Simulation summary

Formula, Case, Theory, Remark, Result
"H atom transfer from adsorbed SiH2CH3 to the Si-terminated NbSi2(10-12) surface, leaving SiHCH3*", -, optB88-vdW//rev-vdW-DF2, not checked against measurements, reaction energy (each species adsorbed separately) -0.35 eV
adsorbate-free rutile-type SnO2(110), "ligand transfer O* + CCl4 → O-CCl3* + Cl*, which hands Cl to a top Sn atom (originally bonded to 5 O), 1.29 nm² cell", r2SCAN+rVV10, not checked against measurements; other bonds change too; sensitive to the slab's thickness, reaction energy (from the separated reactants to the product) -3.61 eV